{"formula": "LaAuSn", "sg": "P63mc", "case": "+2% biaxial strain in the (0001) plane", "xc": "PET-OMat-S (machine-learned potential)", "remark": "without LO-TO splitting", "maximum zone-center phonon frequency (no LO-TO splitting) [cm⁻¹]": 140}
{"formula": "KCsSe", "sg": "P42/mmc", "case": "at the lattice parameters of CsKS", "xc": "MACE-MPA-0 (machine-learned potential)", "remark": "without LO-TO splitting", "maximum zone-center phonon frequency (no LO-TO splitting) [cm⁻¹]": 124}
{"formula": "Cd3Hg3Se5Te", "sg": "P3m1", "case": "-1.5% biaxial strain in the (10-10) plane", "xc": "Stillinger-Weber (force field)", "remark": "without LO-TO splitting", "maximum zone-center phonon frequency (no LO-TO splitting) [cm⁻¹]": 255}
{"formula": "Zn4CdSTe4", "sg": "I-4", "xc": "PBE0-1/3", "remark": "without LO-TO splitting", "maximum zone-center phonon frequency (no LO-TO splitting) [cm⁻¹]": 280}
{"formula": "In2TlKCl4", "sg": "P2/m", "xc": "SevenNet-0 (machine-learned potential)", "remark": "without LO-TO splitting", "maximum zone-center phonon frequency (no LO-TO splitting) [cm⁻¹]": 164}
{"formula": "MgZnInSn", "sg": "P3m1", "xc": "PET-MAD-S 1.6 (machine-learned potential)", "remark": "without LO-TO splitting", "maximum zone-center phonon frequency (no LO-TO splitting) [cm⁻¹]": 212}
{"formula": "SnZrTe4", "sg": "P2/m", "xc": "r2SCAN+D3(BJ)", "remark": "without LO-TO splitting", "maximum zone-center phonon frequency (no LO-TO splitting) [cm⁻¹]": 199}
{"formula": "delta-GaSe", "case": "under uniaxial strain of +2% in the [11-20] direction", "xc": "CHGNet 0.3.0+D3(BJ) (machine-learned potential)", "remark": "without LO-TO splitting", "maximum zone-center phonon frequency (no LO-TO splitting) [cm⁻¹]": 204, "expt.": "unstrained GaSe (ε, P-6m2): highest zone-centre phonon 308 cm⁻¹ (298 K, A1' mode, Raman)"}
{"formula": "RaLi2GeSe4", "sg": "I-42m", "xc": "PBEsol", "remark": "without LO-TO splitting", "maximum zone-center phonon frequency (no LO-TO splitting) [cm⁻¹]": 299}
{"formula": "Bi2FeBa3O9", "sg": "P-3m1", "case": "at 1.5 GPa", "xc": "PET-OMat-S (machine-learned potential)", "remark": "without LO-TO splitting", "maximum zone-center phonon frequency (no LO-TO splitting) [cm⁻¹]": 616}
{"formula": "In3PSb2", "sg": "P3m1", "xc": "PET-MAD-S 1.6 (machine-learned potential)", "remark": "without LO-TO splitting", "maximum zone-center phonon frequency (no LO-TO splitting) [cm⁻¹]": 297}
{"formula": "SnCu4P10", "sg": "R3m", "xc": "PBEsol", "remark": "without LO-TO splitting", "maximum zone-center phonon frequency (no LO-TO splitting) [cm⁻¹]": 494}